DFT results

Formula	Symmetry	System	Theory	Result
CoPt2Ni	Cmmm	-1% biaxial strain in the (010) plane	PET-OMat-S (machine-learned potential)	energy relative to the unstrained cell 2.423 meV/atom; mean in-plane stress, positive in tension -2.969 GPa
Mo2S3Se	P3m1, no. 156	uniaxially strained by +3% along [1-100]	rev-vdW-DF2	energy relative to the unstrained cell 9.560 meV/atom; uniaxial stress, positive in tension 5.359 GPa
Fe3Co2Ni	P4/mmm, no. 123	biaxially strained by +0.5% in the (100) plane	EAM (force field)	energy relative to the unstrained cell 0.181 meV/atom; mean in-plane stress, positive in tension 0.502 GPa
CoFe	Cm, no. 8	uniaxially strained by +2.4% along [100]	MACE-MPA-0 (machine-learned potential)	energy relative to the unstrained cell 3.214 meV/atom; uniaxial stress, positive in tension 3.652 GPa